Task: estimate the r²SCAN result for C11H9FN2O2 (P-1).
Answer: r2SCAN gap without the coupling 3.41 eV